Task: estimate the rev-vdW-DF2 result for V$_{2}$WMoTe$_{8}$ (Pmm2) (under biaxial strain of +0.75% in the (010) plane).
Answer: unit-cell parameter a 3.588 angstrom, length of lattice vector b 13.52 angstrom, c lattice constant 6.222 angstrom, mass per unit volume 7.716 g cm⁻³, mean NN distance 2.700 angstrom and shortest center-to-vertex distance in the Te coordination polyhedron 2.687 angstrom

Task: estimate the PBE result for Li7VAs4 (C2/c).
Answer: max. atomic spin moment m$_{s}$ 0.000 μ_B

Task: estimate the PBEsol result for Cr$_{2}$OSeBr$_{2}$ (Pmm2).
Answer: max. atomic spin moment m$_{s}$ 3.474 μ_B

Task: estimate the rVV10 result for Sn$_{4}$S$_{2}$TeSe (Pm).
Answer: hole eff. mass (directional harmonic avg.) 0.702 m_e

Q: What does PET-OMat-S (machine-learned potential) give for PtMn (P4/mmm) (+3% axial strain along [001] at fixed cross-section) (remark: doubtful: it relaxed to a cell whose proportions differ from the given one's by over 8%)?
A: The energy relative to the unstrained structure is 8.923 meV per atom and the applied uniaxial stress (σ > 0 for tension) is 6.212 GPa.

Task: estimate the PET-OMAD-S (machine-learned potential) result for InBPAs (Pmm2).
Answer: formation energy from the elements 0.10 eV per atom

Q: What does LDA give for InAl$_{2}$P$_{3}$ (P3m1) (lattice fixed to that of InAl$_{2}$As$_{3}$)?
A: The theoretical VBM–CBM gap is 1.24 eV.

Task: estimate the optB88-vdW result for SiGe (F-43m) (on the lattice of SiSn).
Answer: Hill-averaged shear modulus G$_{H}$ 33.48 GPa, modulus of elasticity (Hill average) 57.27 GPa, C$_{11}$ 56.23 GPa, C$_{12}$ -5.91 GPa, C$_{44}$ 35.20 GPa and Poisson's ratio ν$_{H}$ in the Hill approximation -0.145

Q: What does PBEsol give for ordered Ga$_{0.5}$Al$_{0.5}$N (P3m1) (under biaxial strain of +2% in the (11-20) plane)?
A: The energy relative to the unstrained structure is 10.65 meV per atom and the average in-plane stress (σ$_{xx}$ + σ$_{yy}$)/2 (tensile > 0) is 7.808 GPa.

Task: estimate the revTPSS result for ordered PbS$_{0.75}$Se$_{0.25}$ (Pmmm) (under biaxial strain of -1.2% in the (001) plane).
Answer: theoretical lowest direct bandgap 0.278 eV

Task: estimate the HSE06@PBE result for ordered W$_{0.5}$Mo$_{0.5}$O$_{3}$ (Amm2) (under biaxial strain of -1% in the (001) plane).
Answer: theoretical VBM–CBM gap 3.09 eV

Q: What does optB88-vdW give for WMo$_{2}$S$_{6}$ (Cm) (uniaxial strain ∥ [010]: -1.5%)?
A: The average volume per atom is 18.3 Å³ per atom.

Q: What does PBE+U give for PbNi$_{3}$Mn$_{4}$O$_{12}$ (R-3)?
A: The unit-cell parameter a is 10.52 angstrom and the c lattice constant is 6.470 angstrom.

Task: estimate the LDA result for Ag3PbP7 (P21/m).
Answer: formation energy from the elements -0.04 eV per atom

Task: estimate the PET-MAD-S 1.6 (machine-learned potential) result for HfCrFe2 (P4/mmm) (-2.4% uniaxial strain along [001]).
Answer: lowest zone-center optical phonon frequency (negative if imaginary) 92.41 1/cm

Task: estimate the rVV10 result for ordered Ga$_{0.75}$Al$_{0.25}$N (R-3m) (under biaxial strain of -0.75% in the (0001) plane).
Answer: electron effective mass m* 0.26 m_e

Q: What does GLLB-SC give for a freestanding sheet of SnGeSb$_{4}$Te$_{8}$ (uniaxial ε = +1% along the shortest lattice translation)?
A: The theoretical lowest direct bandgap is 1.196 eV.

Q: What does r²SCAN give for Zr$_{2}$PtNiGe$_{2}$ (P-4m2) (lattice fixed to that of Ti$_{2}$PtNiGe$_{2}$)?
A: The electron effective mass m* is 0.75 m_e.

Task: estimate the LDA result for Ga$_{2}$PF (R3m) (remark: doubtful: it includes the strain energy of another functional's geometry).
Answer: formation energy from the elements -1.01 eV per atom

Task: estimate the PET-OMAD-S (machine-learned potential) result for WTiO4 (Cmmm) (+1.5% uniaxial strain along [001]).
Answer: energy relative to the unstrained structure 2.103 meV per atom and applied uniaxial stress (σ > 0 for tension) 4.126 GPa

Task: estimate the rSCAN result for ordered Sn$_{0.5}$Si$_{0.5}$C (P-6m2) (lattice fixed to that of GeSiC$_{2}$).
Answer: theoretical VBM–CBM gap 0.29 eV

Task: estimate the r²SCAN result for MoC$_{2}$ (P6$_{3}$/mmc).
Answer: mass per unit volume 7.406 g cm⁻³, mean NN distance 1.814 angstrom, unit-cell parameter a 2.720 angstrom, c lattice constant 16.80 angstrom and mean C-site bond distance (CN = 3) 1.656 angstrom

Q: What does PBE give for LaY$_{4}$N$_{5}$ (R-3m) (under biaxial strain of +2% in the (0001) plane)?
A: The lowest zone-center optical phonon frequency (negative if imaginary) is -34.61 1/cm.

Task: estimate the PBE result for TiWO5 (I4mm).
Answer: average volume per atom 17.7 Å³ per atom